Computed values

Compound & Symmetry & Method & Birefringence Δn & Refractive index n \\
\hline
MgC2O4 & P21/c & HSE06, of the electrons alone, at long wavelengths & 0.163 & 1.603 \\
NaLi$_{2}$BN$_{2}$ & I4/mmm & HSE06, of the electrons alone, at long wavelengths & 0.232 & 1.787 \\
Tl2InTaTe4 & I-42m & r²SCAN, of the electrons alone & 0.299 & 3.156 \\
TlInBr$_{2}$ & Fm$\bar{3}$m & r²SCAN, of the electrons alone, at long wavelengths & 0.000 & 2.528 \\
Pb$_{3}$I$_{2}$Br$_{4}$ & P$\bar{3}$m1 & r²SCAN, of the electrons alone, at long wavelengths & 0.302 & 2.203 \\
MgBe$_{2}$Cl$_{6}$ & P2$_{1}$/c & r²SCAN, of the electrons alone, at long wavelengths & 0.082 & 1.672 \\
Pb2SnBrF5 & Cm & r²SCAN, of the electrons alone, at long wavelengths & 0.090 & 2.034 \\
RbBi$_{3}$O$_{4}$Cl$_{2}$ & P4/mmm & r²SCAN, of the electrons alone & 0.224 & 2.144 \\